crystal & space group & system & method & remark & result \\
\hline
In4BAs2PSb2 & Cm & biaxially strained by -0.8% in the (001) plane & r²SCAN & - & lowest ω_opt(Γ) (< 0 if imaginary) 36.83 cm-1 \\
CuTaGeSi & P4/nmm & constrained to the HfCuGeSi lattice & GGA-PBEsol & - & average DOS within approximately ±0.2 eV of the Fermi level 0.245 states/eV per atom \\
AlScO3 & Pmc2_1 & - & r²SCAN & without LO-TO splitting & highest optical phonon frequency at Γ 884 cm-1 \\
Al4TaSc & F-43m & - & SCAN & - & volume 16.5 Å3/atom \\
CdPbNa2Cl6 & R3 & - & vdW-DF-cx & - & directionally averaged hole effective mass (harmonic mean) 1.826 m_e \\
In2S2Se & Imm2 & - & HLE16 & - & calculated band gap 1.02 eV \\
HfGa2MgO6 & R3 & - & r²SCAN & - & heat of formation -2.71 eV/atom \\
Ge3SSe2 & C2/c & - & GGA-PBEsol & - & lowest ω_opt(Γ) (< 0 if imaginary) -89.04 cm-1 \\